Within HSE06, an Ag-for-Zr substitution (Ag_Zr) in monoclinic zirconium dioxide (charge 0, spin 1/2, about C1 symmetry, nucleus: Zr with 7 O at 2.05 to 2.29 Å, 2.12 Å from the atom with the most spin) (remark: a lower, rearranged state exists; the isotropic part is numerically unsure by about 3 MHz; the isotropic part lacks core polarization) is found to have a ⁹¹Zr principal hyperfine coupling constant of smallest magnitude of 10.8 MHz, an intermediate-magnitude principal value of the ⁹¹Zr hyperfine tensor of 11.8 MHz and a zirconium-91 principal hyperfine coupling (largest in magnitude) of 13.3 MHz.